Li2AlBS4 [I-4], point defect Be_{B}, on 1 of 8 sublattice sites by HSEsol (remark: doubtful: the moment doesn't fit the electron count, so bands are partly filled on this k-mesh) -> calculated largest gap near EF 3.651 eV, calculated HOMO-LUMO energy gap ΔEHL 0.000 eV, cell spin magnetic moment 0.750 μ_B, maximum local spin moment 0.069 μ_B
AuAsTe [C2/m] by r2SCAN+rVV10 -> near-Fermi-level density of states (DOS, window half-width ≈ 0.2 eV) 0.243 states/eV per atom